anatase TiO2:La,H (2 La replacing Ti, 2 interstitial H, 8-formula-unit cell), stress-free P-1 cell, most stable atomic arrangement found, axes from the ideal anatase lattice (a ≤ b), evaluated for a single domain at 0 K with strain clamped | DFT-LDA (remark: the same calculation in r2SCAN+rVV10 missed its lab check; the anatase cell is partly reconstructed) | lowest principal static dielectric constant 16.0 | intermediate principal value of the static permittivity tensor 23.8 | static dielectric constant κ along the highest-permittivity principal axis 27.1
Si0.5Ge0.5(100)-(2×1):H with one H per dimer atom, O atom (in C2H5O2; bonded to H and C) of reacted acetic acid (turned into C2H5O2 (with H from the slab, on Si)), 0.82 nm⁻² coverage | HSE06 ΔSCF on r²SCAN+rVV10 geometries (remark: not checked against measurements; one random arrangement of the alloy; other products may be lower) | O 1s binding energy shift relative to O bonded to H and C in gas-phase AcOH -2.52 eV
(-111)-oriented monoclinic ZrO2 after surface hydroxylation (4.5 × 10¹⁴ OH/cm² in bridging sites), O atom (in C4H10O3P; bonded to P, and to Zr of the surface) of reacted BuPO3H2 (split into C4H10O3P (on Zr) and H (on O)), 0.75 nm⁻² coverage | r²SCAN ΔSCF on r²SCAN+rVV10 geometries (remark: its lab check passed, but had no case like this; other products may be lower) | O 1s core ionization energy (relative to the vacuum level of the surface with no adsorbate, calibrated using one experimental peak) 536.00 eV | O 1s core-level shift with respect to the substrate line 1.34 eV | O 1s CLS in the initial-state approximation, relative to the substrate peak 0.36 eV | final-state contribution to the O 1s core-level shift relative to the substrate peak 0.98 eV
gaseous Ge2⁺, quartet, cation of: digermanium | B2GP-PLYP-D3(BJ)//ωB97X-D3(BJ) (remark: the doublet is spin-contaminated, so the true gap may differ much) | change in electronic energy from quartet to doublet 0.32 eV
aqueous cleavage of the B-N bond of B(OH)2-NHBH2 (a cluster model of boron nitride) by HF with H3O⁺, 1 M pre-complexed etchant, +3 explicit H2O, associative route | PBE0-D3(BJ)/SMD//B3LYP-D4 (remark: this method missed its lab check) | ΔG of the reactant complex vs. separated reactants (25 °C) 20.8 kJ mol⁻¹ | first transition-state free energy with respect to infinitely separated reactants (boron–fluorine bond formation and hydrogen transfer, 25 °C) 62.6 kJ mol⁻¹ | free-energy difference at 25 °C (first intermediate, an adduct, minus separated reactants) 39.2 kJ mol⁻¹ | relative Gibbs energy of the adduct INT2 (25 °C, separated reactants as zero) 20.6 kJ mol⁻¹ | G_rel of the 3rd TS (H transfer, T = 25 °C, zero at separated reactants) 53.3 kJ mol⁻¹ | relative Gibbs energy of intermediate 3 (adduct, 25 °C, separated reactants = 0) 39.4 kJ mol⁻¹
adsorbed CO on the (0001) surface of ruthenium, surface cell area 1.02 nm² | optB88-vdW//rev-vdW-DF2 (remark: a forced packing, past saturation) | mean adsorption energy per adsorbate at 17.7 per nm² (negative values mean binding) -0.85 eV
clean Cu(111), one impact of a neutral 5 eV Cl atom, impact along the surface normal, target point offset 0.1 Å from the highest Cu, initial lateral distances 0.10 Å to top Cu and 1.36 Å to subsurface Cu (2.1 Å deep), substrate temperature 0 K, at the time of maximum force on the incident particle | r²SCAN molecular dynamics (remark: one trajectory, not a mean) | force acting on the projectile 30.3 eV/Å | projectile–nearest Cu distance 1.55 angstrom | projectile depth below the topmost host atom (negative if above) -1.52 angstrom
Pt2Ga3 [P-3m1], r2SCAN structure | r²SCAN+SOC + Boltzmann transport with a constant mean free path (remark: the same calculation in r2SCAN missed its lab check) | normal Hall coefficient at 295 K (low field along a, negative for n-type conduction) 5.42 ×10⁻¹⁰ m³/C | initial slope dρ_H/dB of the ordinary Hall resistivity at 295 K for B ∥ c (negative if electron-like) 3.66 ×10⁻¹⁰ m³/C | directional mean of the ordinary Hall coefficient for ωcτ ≪ 1 at 295 K (RH < 0 for electrons) 4.83 ×10⁻¹⁰ m³/C
the aqueous equilibrium [VOCl(H2O)4]⁺ ⇌ [VOCl(OH)(H2O)2] + H2O + H⁺ | r²SCAN-D4/SMD//B3LYP-D4 with no outer waters and a literature proton hydration energy (remark: the same calculation in ωB97M-V/SMD missed its lab check; the method's mean absolute error on like measurements is 4.0 log units) | pKa value at 25 °C 0.4
Al2O3-on-Al0.25Ga0.75N heterostructure with (0001) substrate orientation, O vacancy (charge +1; spin moment 1 μB; 4.8 Å into the amorphous Al2O3 from the interface at the Ga face (0001) of Al0.25Ga0.75N; nearest its centre are O at 1.5 Å, Al at 1.6 Å and Al at 1.9 Å) in a stack | PBEsol on HSE06 geometries (remark: atoms' shifts narrowly missed their lab check; one small model of the interface; the glass has partly ordered; atoms move off their sites) | defect-induced O 1s BE shift without final-state effects (one atom 2.8 Å from the defect center, higher signed value of the 2 site types there) 0.50 eV | defect-induced initial-state Al 2p CLS of a single atom at 2.8 Å from the centre of the defect 0.39 eV | defect-induced O 1s core-level binding energy shift (initial-state approximation, single atom at 2.9 Å from the defect centre, lower-valued of 2 groups there) 0.22 eV | defect-induced O 1s BE shift without final-state effects (one atom 2.9 Å from the defect center, higher signed value of the 2 site types there) 0.28 eV | defect-induced initial-state O 1s CLS of a single atom at 3.0 Å from the centre of the defect 0.32 eV | defect-induced initial-state O 1s CLS of a single atom at 3.1 Å from the centre of the defect 0.53 eV
hexagonal tungsten monocarbide [P-6m2, #187], sodium diffusion by exchange with a vacancy, substitutional on the W site, paired with V_W | RPBE on r²SCAN geometries (remark: the same calculation in r2SCAN missed its lab check; may not be converged with the cell's size) | diffusion activation energy at constant vacancy concentration 2.69 eV
gas-phase silylation Ir(CH2CHCHCH2)Cp + SiH4 → Ir(CH2CHCHCH2)(SiH3) + CpH | ωB97M-V//ωB97X-D3(BJ) (remark: not checked against measurements) | enthalpy of the singlet transition state for step 1 of 2 relative to the separated reactants at 298 K 112.8 kJ mol⁻¹
Rh on Pd's site in amorphous Pd80Si20, mean over sites | DFT (r2SCAN) (remark: this method missed its lab check; a learned potential made the glass; other atoms move most in some hops; some hops don't start from their lowest state; some hops differ from the host atom's; only 2 sites gave a value; sites were chosen for an easy hop of the host's atom) | activation energy of the vacancy hop relative to that of Pd itself (difference in barriers minus vacancy binding) 0.05 eV
gaseous Zr(iPr)Cl3, name: trichloro(isopropyl)zirconium | binary-encounter-Bethe (BEB) theory on Hartree-Fock orbitals with an ωB97M-V threshold (remark: not checked against measurements; Hartree-Fock's electronic state may differ from DFT's) | total electron impact ionisation cross-section at 70 eV 20.5 Å² | total electron impact ionisation cross-section at 100 eV 19.9 Å² | total electron impact ionisation cross-section at 200 eV 15.7 Å² | total electron impact ionisation cross-section at 500 eV 9.12 Å² | total electron impact ionisation cross-section at 1000 eV 5.50 Å²
vacancy of O at the head-to-tail 90° domain wall on (101) in tetragonal PbTiO3, defect coordinates (0.5, 0.5, 0) referred to the nonpolar parent cell, charge q = +2, wall coverage of one defect per 89 Å² | LDA on r²SCAN+rVV10 geometries (remark: not checked against measurements; the periodic cell distorts the wall's potential step; uncorrected for its images' field, which can attract the wall) | trapping energy of the defect at the domain wall, positive if attractive 0.092 eV | magnitude of the energy change of the defect from one domain to the other 0.407 eV
F-terminated Si(100)-(2×1) (one F per dimer atom), etch step (*O)2(*SiF)SiF + HF(g) → (*O)2SiF2 + *SiHF (HF breaking the Si-Si dimer bond; O inserted in two of its back bonds), 1.18 nm² surface cell | HSE06-D3(BJ)//r²SCAN+rVV10 (remark: r2SCAN+rVV10 missed its lab check on barriers) | E(TS) − E(adsorbed reactants) 1.76 eV | transition state energy ETS referenced to the free reactants 1.53 eV | reverse barrier 3.37 eV | largest energy rise from any state to a later one on the reaction profile (overall barrier) 1.76 eV